Simulation summary

Task: estimate the PBEsol result for 1T-PdSe₂ (at a pressure of 3 GPa) (remark: doubtful).
Answer: average Fermi velocity 5.542 10⁵ m/s

Q: What does LDA give for rock-salt AgF?
A: The average Fermi velocity is 2.224 10⁵ m/s.

Task: estimate the PBE result for Nb₃Ga [Pm3̄m, No. 221] (remark: doubtful).
Answer: average Fermi velocity 3.202 10⁵ m/s

Q: What does PBEsol give for zinc-blende MnN ((110) plane strained biaxially by -1%)?
A: The average Fermi velocity is 1.390 10⁵ m/s, the E_strain is 0.852 meV atom⁻¹ and the average in-plane normal stress (+ tensile, − compressive) is -1.540 GPa.

Measurements on CdSe (P63mc) find a shear modulus of 15.3 GPa and a Young's modulus of 42 GPa.
Q: What does PBE give for CdSe [Fm-3m]?
A: The average Fermi velocity is 4.190 10⁵ m/s, the Voigt–Reuss–Hill shear modulus is 27.52 GPa, the aggregate Young's modulus Y (VRH) is 71.82 GPa, the elastic stiffness coefficient c11 is 103.6 GPa, the elastic stiffness coefficient c12 is 40.15 GPa and the elastic stiffness coefficient c44 is 25.03 GPa.

Task: estimate the PBEsol result for ZrN [P6₃/mmc, No. 194] (-0.75% [112̄0] uniaxial strain) (remark: doubtful).
Answer: average Fermi velocity 4.810 10⁵ m/s

Task: estimate the PBEsol result for Heusler FeCo₂In (ε = +2% along [111], all other strain components zero).
Answer: average Fermi velocity 5.394 10⁵ m/s, highest spin moment of any atom 2.808 μ_B, E_strain 4.471 meV atom⁻¹ and axial stress under uniaxial loading (tensile positive) 5.570 GPa

Task: estimate the r²SCAN+SOC result for L12 LaPb₃ (+2% (001) biaxial strain, out-of-plane dimension fixed) (remark: doubtful).
Answer: average Fermi velocity 4.215 10⁵ m/s

Task: estimate the r²SCAN result for CuZr [Pm3̄m, No. 221].
Answer: average Fermi velocity 2.937 10⁵ m/s

Q: What does r²SCAN give for Ni₃Pt [Pm3̄m, No. 221] (cell parameters taken from Ni₃Fe) (remark: doubtful)?
A: The average Fermi velocity is 2.851 10⁵ m/s, the Voigt–Reuss–Hill shear modulus is 135.1 GPa, the aggregate Young's modulus Y (VRH) is 358.9 GPa, the elastic stiffness coefficient c11 is 466.7 GPa, the elastic stiffness coefficient c12 is 288.1 GPa and the elastic stiffness coefficient c44 is 178.3 GPa.

Q: What does optB88-vdW give for Ge₂Si [I4/mmm, No. 139]?
A: The average Fermi velocity is 10.07 10⁵ m/s.

Task: estimate the LDA result for Mg3P [Pm-3m] (remark: doubtful).
Answer: average Fermi velocity 8.728 10⁵ m/s

Q: What does PBE give for AgCuSnBi [P3m1, No. 156] (remark: doubtful)?
A: The average Fermi velocity is 8.206 10⁵ m/s.

Task: estimate the revPBE result for fcc Ag.
Answer: average Fermi velocity 14.22 10⁵ m/s

Q: What does WC give for CsCl-type YZn?
A: The average Fermi velocity is 2.927 10⁵ m/s.

Task: estimate the PBE result for WGe [Pmma, No. 51] (remark: doubtful).
Answer: average Fermi velocity 4.034 10⁵ m/s

Task: estimate the LDA (VWN) result for dhcp Au (remark: doubtful).
Answer: average Fermi velocity 12.91 10⁵ m/s

Q: What does PBEsol give for NbInS₂ [P6̄m2, No. 187] (remark: doubtful)?
A: The average Fermi velocity is 4.461 10⁵ m/s.

Task: estimate the PBE+SOC result for L12 Pt3Zn [Pm-3m] (remark: doubtful).
Answer: average Fermi velocity 3.524 10⁵ m/s

Q: What does r²SCAN give for TaN [P6₃/mmc, No. 194] (cell parameters taken from HfN) (remark: doubtful)?
A: The average Fermi velocity is 5.063 10⁵ m/s.

Task: estimate the WC result for PtHg₂ [P4/mmm, No. 123] (-3% [110] uniaxial strain) (remark: doubtful).
Answer: average Fermi velocity 9.004 10⁵ m/s

Q: What does LAK give for TiVMnFe [P4mm, No. 99]?
A: The average Fermi velocity is 4.411 10⁵ m/s.

Task: estimate the PBEsol result for Bi₂TeSe [R3̄m, No. 166] (remark: doubtful).
Answer: average Fermi velocity 9.713 10⁵ m/s

Q: What does r²SCAN+rVV10 give for HfRuN₂ [P3m1, No. 156]?
A: The average Fermi velocity is 2.699 10⁵ m/s.